Simulation summary

According to PET-MAD-S 1.6 (machine-learned potential), a (11-20) slab of InNbSi2 [R3m] (6.9 Å slab) has a surface energy per unit area of 1.01 J/m2.
According to PBE, a (100) slab of zirconium titanate (ZrTiO4) [P2_1] (9.7 Å slab) (remark: doubtful: it includes the strain energy of another functional's geometry) has a surface energy per unit area of 1.24 J/m2.
According to PBEsol, the (010) surface of Ni5CuAl6 [Cmmm] (12.2 Å film) has a surface energy per unit area of 1.79 J/m2.
At the PBE+D3(BJ) level, a (11-20) slab of RbLuOS [R3m] (5.5 Å slab) (remark: doubtful: it includes the strain energy of another functional's geometry) shows a surface energy per unit area of 0.71 J/m2.
According to PET-OMAD-S (machine-learned potential), a (001) slab of TiGeSi [C2/c] (6.5 Å slab) has a surface energy per unit area of 1.83 J/m2.
At the r2SCAN level, a (11-20) slab of GaAlAsSb [P3m1] (6.3 Å slab) (remark: doubtful: it includes the strain energy of another functional's geometry) shows a surface energy per unit area of 0.57 J/m2.
According to LDA, a (110) slab of rock salt scandium monosulphide [Fm-3m] (9.1 Å slab) (remark: doubtful: it includes the strain energy of another functional's geometry) has a surface energy per unit area of 1.30 J/m2.
According to LDA, the (11-20) surface of CdZnSe2 [R3m] (4.2 Å film) (remark: doubtful: it includes the strain energy of another functional's geometry) has a surface energy per unit area of 0.36 J/m2.
According to r2SCAN, a (11-20) slab of Cd5S3SeTe [R3m] (8.5 Å slab) has a surface energy per unit area of 0.33 J/m2.
At the PBEsol level, the (100) surface of BaRh2AsP [I4mm] (5.9 Å film) shows a surface energy per unit area of 1.18 J/m2.
According to r2SCAN, the (100) surface of Sn3Si2CGe4 [Imm2] (8.0 Å film) (remark: doubtful: it includes the strain energy of another functional's geometry) has a surface energy per unit area of 0.97 J/m2.
At the PBE level, a (110) slab of fluorite-type Al2Cu (16.4 Å slab) shows a surface energy per unit area of 1.26 J/m2.
At the PET-OMat-S (machine-learned potential) level, a (11-20) slab of copper thiogallate (CuGaS2) [P3m1] (3.7 Å slab) shows a surface energy per unit area of 0.20 J/m2.
According to PBEsol, a (110) slab of Co2PtNiAl4 [P4/mmm] (8.0 Å slab) has a surface energy per unit area of 2.04 J/m2.
At the r2SCAN level, a (11-20) slab of HgZnSeTe [P3m1] (4.3 Å slab) shows a surface energy per unit area of 0.18 J/m2.
According to EAM (force field), a (110) slab of PdAu [P4/nmm] (6.1 Å slab) has a surface energy per unit area of 1.29 J/m2.
At the PET-MAD-S 1.6 (machine-learned potential) level, a (110) slab of B2 AgSc (14.4 Å slab) shows a surface energy per unit area of 1.30 J/m2.
At the PBEsol level, a (11-20) slab of NiAuSn2 [P-3m1] (8.3 Å slab) (remark: doubtful: it includes the strain energy of another functional's geometry) shows a surface energy per unit area of 1.10 J/m2.
At the MACE-MPA-0 (machine-learned potential) level, a (100) slab of Cu3Sn [Pmmn] (8.7 Å slab) shows a surface energy per unit area of 0.80 J/m2.
According to PBEsol, a (010) slab of PbZnO2 [P2_1/m] (12.9 Å slab) (remark: doubtful: the cells may differ in a second way, such as a distortion that only some of them made, so their differences needn't come from the stated change) has a surface energy per unit area of 0.33 J/m2.
According to EAM (force field), a (100) slab of Ta2WMo2 [C2/m] (6.5 Å slab) has a surface energy per unit area of 2.38 J/m2.
At the r2SCAN level, a (010) slab of HgP4 [P2_1/c] (7.8 Å slab) shows a surface energy per unit area of 0.76 J/m2.
At the PET-OMat-S (machine-learned potential) level, a (110) slab of TaNb3 [Fm-3m] (11.7 Å slab) shows a surface energy per unit area of 2.04 J/m2.
According to PBEsol+D3, a (11-20) slab of CdZn2O3 [P3m1] (5.1 Å slab) (remark: doubtful: it includes the strain energy of another functional's geometry) has a surface energy per unit area of 1.24 J/m2.